one-shot HSE06 on r²SCAN+rVV10 orbitals and geometries predicts that a slab model of the tetragonal HfO2 (001) surface (P42/nmc, free-standing, 6 cation layers) (hkl in the 3.6 × 3.6 × 5.2 Å cell setting, 1 HF/25 Å² adsorbed on each face) (remark: not checked against measurements; the film left that phase as it relaxed, and what it became depends on the search; sensitive to the arrangement of H; the k-mesh can miss a band edge) has an ionisation potential referenced to the higher of the two faces' vacuum levels of 8.69 eV, an ionization potential (IP) at the face with the lower vacuum level of 8.47 eV, an electron affinity (E_vac − EC), higher-E_vac face of 2.76 eV, a depth of the conduction band minimum below the lower of the two surface vacuum levels of 2.54 eV and a theoretical electronic band gap (counting any surface states) of 5.9 eV.

one-shot HSE06 on r²SCAN+rVV10 orbitals and geometries gives a nonpolar o-phase (Pbcn) Hf0.5Zr0.5O2 (001) film with 8 layers of metal ions and vacuum on both sides (Miller indices referred to a 5.0 × 5.7 × 5.2 Å cell, alternating Hf and Zr planes, clean surface) (remark: not checked against measurements; the k-mesh can miss a band edge) a VBM depth below the mean vacuum level of the two faces of 7.60 eV, an electron affinity averaged over both surfaces of 2.37 eV and a theoretical electronic band gap (counting any surface states) of 5.2 eV.

r²SCAN+rVV10 predicts that an isolated slab with 4 metal-atom layers built from bulk P21/c ZrO2 in the (001) orientation (bare slab, in-plane cell relaxed, areas from the unrelaxed cell) (remark: not checked against measurements; the film left that phase as it relaxed, and what it became depends on the search; the k-mesh can miss a band edge) has a VBM depth below the mean vacuum level of the two faces of 8.36 eV, an electron affinity averaged over both surfaces of 3.65 eV and a theoretical electronic band gap (counting any surface states) of 4.7 eV.